gas-phase reaction S(NEt2)2 → S(NHEt)(NEt2) + C2H4
functional: ωB97M-V//PBE0-D3(BJ)
remark: not checked against measurements
enthalpy of activation at 298 K (one step): 282.3 kJ/mol
one-step activation free energy at 298 K and 1 bar: 284 kJ/mol
one-step activation free energy at 500 K and 1 bar: 284 kJ/mol
one-step activation free energy at 700 K and 1 bar: 283 kJ/mol

the gas-phase reaction SnH3(NEtMe) → SnH4 + MeN=CHMe
functional: PBE0-D3(BJ)
remark: not checked against measurements
enthalpy of activation at 298 K (one step): 240.7 kJ/mol
single-step entropy of activation, ΔS‡, at 298 K and 1 bar: -7 J/(mol K)

gas-phase reaction MoCl5 + HOSiH2OSiH2OH → Mo(OSiH2OSiH2OH)Cl4 + HCl, second reactant: a molecular model of a pair of neighbouring silanols; surface modeled: silica
functional: ωB97M-V//ωB97X-D3(BJ)
remark: not checked against measurements; a proton relay through the neighboring OH wasn't searched, and can be far lower
enthalpy of activation at 298 K (doublet pathway, from separated reactants): -7.8 kJ/mol

the gas-phase abstraction Ti(N(CH3)2)3Cp + H → Ti(CH3NCH2)(N(CH3)2)2Cp + H2
functional: ωB97M-V//ωB97X-D3(BJ)
remark: this method missed its lab check on activation energies
enthalpy of activation at 298 K (doublet pathway, from separated reactants): 6.7 kJ/mol